First-principles data

Q: What does r²SCAN give for rhombohedral SnGe₂Si₄ (space group R3m, rhombohedral)?
A: The lattice constant a is 4.007 Å and the unit-cell edge length c is 68.83 Å.

Q: What does r2SCAN+rVV10 give for PtPdS4 (space group P21/c)?
A: The lattice constant a is 7.791 Å, the lattice constant b is 5.450 Å and the unit-cell edge length c is 5.538 Å.

Q: What does r²SCAN give for trigonal intermetallic Pd₂AuCuSn₄ (space group P3̄m1, trigonal)?
A: The lattice constant a is 4.139 Å, the unit-cell edge length c is 10.95 Å, the D_calc is 9.689 g cm⁻³, the average nearest-neighbor distance is 2.700 Å and the shortest interatomic distance d_min is 2.628 Å.

Q: What does r²SCAN give for an In-for-Si substitution (site 2 of 5) in orthorhombic Ge₆Si₅C (space group Pmm2, orthorhombic) (1 in 20)?
A: The lattice constant a is 3.791 Å, the lattice constant b is 3.825 Å, the unit-cell edge length c is 16.24 Å, the mean dopant-site bond length (CN = 4) is 2.527 Å and the volume change per atom is 1.188 %.

Task: estimate the r²SCAN result for tetragonal Ti₂TaGe₂ (titanium tantalum germanide) (space group P4/mbm, tetragonal).
Answer: lattice constant a 6.799 Å and unit-cell edge length c 3.464 Å

Task: estimate the r²SCAN result for monoclinic Pb₃SnS₄ (lead tin sulfide) (space group C2/m, monoclinic).
Answer: lattice constant a 7.270 Å, lattice constant b 4.197 Å, unit-cell edge length c 13.92 Å, D_calc 6.897 g cm⁻³, average nearest-neighbor distance 2.959 Å and average distance from S to its 6 nearest neighbors 2.968 Å

Task: estimate the r²SCAN result for triclinic In₄AsSb₃ (space group P1̄, triclinic).
Answer: lattice constant a 4.197 Å, lattice constant b 7.334 Å and unit-cell edge length c 7.405 Å

Q: What does HSE06 give for a Nb-for-Ir substitution in CoSb2-type iridium pernitride (6.25% Nb)?
A: The lattice constant a is 4.819 Å, the lattice constant b is 4.886 Å, the unit-cell edge length c is 4.851 Å, the mean dopant-site bond length (CN = 6) is 2.118 Å and the volume change per atom is 0.908 %.

Q: What does r²SCAN give for rhombohedral Ti₄N₃ (titanium nitride) (space group R3̄m, rhombohedral)?
A: The lattice constant a is 2.992 Å and the unit-cell edge length c is 28.91 Å.

Q: What does r²SCAN give for a Ge-for-Ni substitution (site 3 of 3) in rhombohedral Ba₆Ni₅O₁₅ (barium nickel oxide) (space group R32, rhombohedral) (1 in 5)?
A: The lattice constant a is 9.973 Å, the unit-cell edge length c is 12.80 Å, the mean dopant-site bond length (CN = 6) is 1.894 Å and the volume change per atom is 1.428 %.

Task: estimate the r2SCAN+D3(BJ) result for a Se-for-Te substitution (site 1 of 2) in triclinic Sn₂S₃Te (space group P1, triclinic) (1 in 4).
Answer: lattice constant a 3.751 Å, lattice constant b 6.494 Å, unit-cell edge length c 12.99 Å, mean dopant-site bond length (CN = 3) 2.707 Å and volume change per atom -1.492 %

Q: What does r²SCAN give for Co4Ni5 (space group I4/mmm)?
A: The lattice constant a is 7.412 Å, the unit-cell edge length c is 3.474 Å, the D_calc is 9.210 g cm⁻³, the average nearest-neighbor distance is 2.440 Å and the shortest interatomic distance d_min is 2.423 Å.

Q: What does r²SCAN give for monoclinic Hg₂Zn₅S₄Se₃ (space group Cm, monoclinic)?
A: The lattice constant a is 6.881 Å, the lattice constant b is 3.973 Å and the unit-cell edge length c is 23.30 Å.

Q: What does r²SCAN give for a Cu-for-Ni substitution (site 3 of 3) in monoclinic Pt₄PdNi₃Ge₈ (platinum palladium nickel germanide) (space group Cm, monoclinic) (1 in 6)?
A: The lattice constant a is 11.18 Å, the lattice constant b is 7.235 Å, the unit-cell edge length c is 6.072 Å, the mean dopant-site bond length (CN = 6) is 2.515 Å and the volume change per atom is 0.764 %.

Q: What does PBEsol give for tetragonal Pt₃Se₄ (platinum selenide) (space group I4₁/amd, tetragonal)?
A: The lattice constant a is 7.392 Å and the unit-cell edge length c is 10.49 Å.

Q: What does r2SCAN+rVV10 give for MnTa2F12 (space group P-1)?
A: The lattice constant a is 4.989 Å, the lattice constant b is 5.456 Å, the unit-cell edge length c is 8.722 Å, the D_calc is 5.277 g cm⁻³, the average nearest-neighbor distance is 1.917 Å and the avg. interlayer spacing is 8.326 Å.